Simulation summary

Crystal, Space group, Case, Method, Remark, Result
dissociation of adsorbed O2 into 2 O adatoms on Rh(111) at an acetylacetonate coverage of 1.3 nm⁻², -, "1.57 nm² cell, acac: acetylacetonate", optB88-vdW//rev-vdW-DF2, the same calculation in rev-vdW-DF2 missed its lab check on clean surfaces' barriers; any barrier to entering the layer is left out, TS energy vs. gas-phase reactant -1.78 eV
freestanding (201)-oriented antipolar Pbca HfO2 thin film with a thickness of 7 cation layers, -, "hkl relative to a 10.0 Å × 5.2 Å × 5.0 Å cell, unpassivated", r2SCAN+rVV10, this method missed its lab check, "bulk-referenced out-of-plane strain between cation planes 1 and 2 (labeled from the surface, two-face average) -4.8 %; bulk-referenced out-of-plane strain between cation planes 2 and 3 (labeled from the surface, two-face average) -1.0 %; bulk-referenced out-of-plane strain between cation planes 3 and 4 (labeled from the surface, two-face average) -0.2 %"
boron–calcium neutral-atom pair in isolation, -, "lowest state found, a positive value means Ca is the positive end of the dipole", scalar-relativistic r2SCAN, -, μ(R = 0.35 Å) 0.42 D; μ(R = 0.4 Å) 0.01 D; μ(R = 0.45 Å) -0.58 D; μ(R = 0.5 Å) -1.27 D; μ(R = 0.6 Å) 1.84 D; μ(R = 0.7 Å) 2.44 D
the aqueous cleavage of the B-N bond of B(OH)2-NHSiH3 (a cluster model of SiBN) by F⁻, -, "3 further explicit waters, etchant at 1 mol/L, an alternative to the lowest path found, associative path", ωB97M-V/SMD//B3LYP-D4, this method missed its lab check, "ΔG‡(25 °C, largest rise from reactants or any earlier minimum) 80.1 kJ mol⁻¹"
"(2×1)-reconstructed Si(100) with OH/H-capped dimers (one of each per dimer), every OH on the same side of the row", -, "etch step (*Si)2(*SiH)Si(OH) + HBr(g) → (*Si)2(*SiH)SiBr + H2O(g) (HBr replacing OH), cell area 1.18 nm²", HSE06-D3(BJ)//r2SCAN+rVV10, r2SCAN+rVV10 missed its lab check on barriers; a higher saddle may lie on the way; the saddle covers only a later part of the step; the saddle covers only part of the step, reverse reaction barrier with the products still adsorbed 0.67 eV
beta-Si3N4, -, "v_N center, 3-coordinate N site, mean N–Si bond length 1.74 Å, spin-only moments 0 μB (charge -1) and 1 μB (charge -2), charge -2 in a higher-lying local minimum", DD-r2SCAN, "from an extrapolated curve; such barriers missed their lab check, and real ones can be far lower", "classical electron trapping barrier from configuration-coordinate potential energy curves, defect charge -1 before capture 0.09 eV"
hydrogen atom adsorbed on the (0001) surface of ruthenium, -, "1.7 H/nm², most stable site", rev-vdW-DF2, -, lowest of three vibrational eigenfrequencies with only the H atom free to move 781 cm-1; wavenumber ν̃ of the second highest of three localised hydrogen vibrations in a static lattice 792 cm-1; wavenumber ν̃ of the highest of three localised hydrogen vibrations in a static lattice 1101 cm-1
Ca-doped polar orthorhombic HfO2 (Pca2₁) with Ca on 3.12% of cation sites and charge-compensating vacancies on 1.56% of O sites, -, "film orientation (111), biaxial strain +1%, alloy model: one Hf31CaO63 SQS, domain state: single, tensor axes: 1 = long axis, 3 = P direction from the fluorite reference", PBEsol, not checked against measurements, "effective thin-film piezoelectric coefficient d33,f (substrate-clamped, along the surface normal) -1.23 pm/V"
substrate-free film of 8 cation planes cut parallel to (100) from a halite-type MgO crystal (Fm-3m), -, "2×2 cell, with 1 × (O replaced by 2 Cl) on each face per 35 Å² cell", r2SCAN+rVV10, not checked against measurements; the k-mesh can miss a band edge, average ionization potential of the two surfaces 7.92 eV; E_ea averaged over the two sides 3.50 eV; calculated band gap (counting any surface states) 4.42 eV
pristine iridium (111) substrate, -, "Si atom (in C6H14NSi; bonded to N, and to 3 Ir of the surface) of reacted SiH3(NiPr2) (split into C6H14NSi (on Ir) and 3 × H (on Ir)), adsorbed at an areal density of 0.98/nm²", r2SCAN ΔSCF on r2SCAN+rVV10 geometries, not checked against measurements; other products may be lower, "Si 2p3/2 core-level shift (CLS) referenced to Si coordinated by 3 H and N in gas-phase SiH3(NiPr2), aligned to the vacuum level by adding the adsorbate-free surface's work function -1.13 eV; initial-state part of the Si 2p3/2 shift (relative to Si bonded to 3 H and N in gaseous SiH3(NiPr2), after adding the adsorbate-free surface's work function) 2.09 eV; final-state (screening) part of the Si 2p3/2 shift (relative to Si bonded to 3 H and N in gaseous SiH3(NiPr2), after adding the adsorbate-free surface's work function) -3.22 eV"
Si(110)-H surface, -, "reaction H* + H* → H2(g) (recombinative desorption) at two bonded surface atoms (Si-H and Ge-H), surface supercell of 1.25 nm²", r2SCAN+rVV10, other bonds change too; the surface rearranged as it relaxed, "transition-state interatomic distance of the H–H bond made in the reaction 1.09 Å; R(Si-H) in the transition-state geometry, bond broken 1.62 Å; R(Ge-H) in the transition-state geometry, bond broken 2.09 Å; lower bound on the imaginary frequency of the transition state 1038 cm-1"
wurtzite GaN co-doped with Ca (8.33% of cation sites) and Ti (8.33% of cation sites), -, "(0001)-oriented film at -2% biaxial strain, single Ga40Ca4Ti4N48 special quasirandom structure, monodomain", LDA, not checked against measurements, "piezoelectric tensor element e33 0.89 C/m2; piezoelectric tensor element e31 -0.52 C/m2; piezoelectric tensor element e15 -0.43 C/m2; e31,eff of a substrate-clamped thin film -0.83 C/m2"
the product complex of the gas-phase reaction Ti(N(CH3)2)4 + cyclo[NHSiH2NHSiH2] → Ti(cyclo[NSiH2NHSiH2])(N(CH3)2)3 + HN(CH3)2, -, singlet; second reactant: a molecular model of a silazane ring of two Si; surface modeled: silicon nitride, ωB97X-D3(BJ), a structure keeps a stray imaginary mode, "entropy difference ΔS vs. free reactants (298 K, 1 bar) -218.0 J/(mol K)"
a-InGaZnO (In:Ga:Zn = 2:1:1), -, "O atom (bonded to 2 In and 1 Ga; 1.68 Å from the defect) at interstitial H (charge +1; as a hydroxyl; nearest metals Zn at 2.4 Å, In at 2.6 Å, Zn at 2.6 Å, Ga at 2.7 Å and In at 2.8 Å)", r2SCAN, "not checked against measurements; a learned potential made the glass; includes a lasting rearrangement of the glass; without the cell's charged background, about 0.2 eV higher per unit of positive charge; with the core hole its sign may differ", initial-state ΔBE(O 1s) vs. the O mean in the defect-free film 0.09 eV; initial-state O 1s core-level binding energy shift relative to the same atom in the defect-free structure -0.01 eV
gas-phase ion-pair dissociation e⁻ + SiH3SiH → Si(SiH3)⁺ + H⁻ + e⁻, -, -, r2SCAN-D4//ωB97X-D3(BJ), not checked against measurements, thermodynamic threshold energy at 0 K 10.27 eV
"OH-containing amorphous SiO2 (OH/Si molar ratio 1/6, cell composition Si36O75H6)", -, "reaction Si-O + HCl → Si-Cl + H-O of one molecule with one Si-O bond, one bond selected for low E_product, r = 1.61 Å, θ(Si–O–Si) = 141°, nearest neighbors of attacked Si: 4 O, of leaving O: 2 Si", transition-state theory on r2SCAN+rVV10, not checked against measurements; the glass is a bond-switching model; no tunnelling or back reaction, log10(A/s⁻¹) at 900 °C (ZPE term included in A) 11.6
isolated AlN(11-20) slab of 10 cation planes built from the P6_3mc wurtzite phase, -, 1 HCl adsorbed on each surface per 27 Å² cell, r2SCAN+rVV10, not checked against measurements, bond length averaged over surface chlorine atoms attached to 1 cation 2.15 Å; average net Bader charge of Cl with 1 cation neighbor at the surface -0.82 e; mean bond distance from surface N to its 3 nearest-neighbor cations 1.79 Å; mean Bader charge q_B of μ_3-N at the surface -2.31 e; average metal–NH bond length of surface μ_3-NH 1.88 Å; Bader group charge averaged over surface NH species with 3-fold cation coordination -1.63 e
gas-phase dissociative electron attachment e⁻ + SiMeCl2 → SiMeCl + Cl⁻, -, -, CCSD(T)//ωB97X-D3(BJ), not checked against measurements, thermodynamic threshold energy at 0 K -0.23 eV
free-standing SnO monolayer with In at the Sn site, -, -, HSE06, "such sites, shapes and spins missed their lab check", net spin magnetic moment (q = +1) 0.0 μ_B; nearest-neighbour In–O distance in charge state +1 2.00 Å; Bader charge on In (q = +1) 1.87 e; net spin magnetic moment (q = 0) 1 μ_B; nearest-neighbour In–O distance in charge state 0 2.18 Å; Bader charge on In (q = 0) 1.30 e
gas-phase reaction PH2(tBu) + HF → PH2F + isobutane, -, -, ωB97M(2)//PBE0-D3(BJ), -, "heat of reaction at 298 K (ΔH, negative if exothermic) -23.8 kJ mol⁻¹"
the reaction SiN* → N* + Si* on Co/Si-terminated CoSi(100), -, -, rev-vdW-DF2, not checked against measurements, "energy change of the surface reaction, each species adsorbed on its own 0.57 eV"
zinc-blende InP, F-43m, "Ge_P center, charge state -1, free-carrier scattering neglected, defect concentration 1 × 10²⁰ cm⁻³", r2SCAN + T-matrix and Boltzmann transport, this method missed its lab check on dopants that give free carriers, "κ_L (300 K, defect mass perturbation only) 49.3 W m-1 K-1"
CH2CCH* + O* → CHCCH* + OH* on Mo(321), -, -, optB88-vdW//rev-vdW-DF2, the same calculation in rev-vdW-DF2 missed its lab check, activation energy E_a (reference: reactants adsorbed separately) 1.63 eV
orthorhombic Ta3N5, -, "Mo_i center, at Δμ(Mo) = -0.08 eV vs. the element", r2SCAN with HSE06 band edges, a lower state may be missing; an unsure finite-size correction; not checked against measurements, formation energy at the VBM for charge state +6 -6.44 eV; formation energy at the VBM for charge state +5 -5.66 eV; formation energy at the VBM for charge state +4 -4.86 eV; defect formation energy at mid-gap -0.32 eV